At the r2SCAN+rVV10 level, a (110)-oriented Ba3PtO surface [Pm-3m, no. 221] shows an E_vac − EF of 2.5 eV.
According to r²SCAN, a (110)-oriented IrCuGa2 surface [Cmme, no. 67] has an E_vac − EF of 4.8 eV.
At the r2SCAN+rVV10 level, CsNaTl6Sr12O16 [P3m1, no. 156] shows a bulk modulus B0 of 38 GPa.
At the r²SCAN level, YNi4Ge [P-6m2, no. 187] shows a magnetization M of 0.0 μB/atom.
At the r²SCAN level, the (112) surface of Li3Ta8Ir8Al3Sn5 [Cm] (remark: may be polar) shows a γ_surf of 2.3 J/m2.
According to r²SCAN, a neutral Mn vacancy in Y3MnSi5 [P-62m] has a total magnetic moment change ΔM upon vacancy formation of -3.56 μ_B.
According to r2SCAN+U, at the ground state's structure, Li2SrAl2O2N2 [P4_2/m, no. 84] has an estimated depth of the Ce³⁺ 5d level below the conduction band edge of 1.53 eV.
According to r2SCAN, against HSE06's band edges, Au at an interstitial site (Au_i) in Zn4Ga3Al5O16 [P1, no. 1] has a deepest defect transition level, from the nearer of the VBM and CBM of 0.10 eV.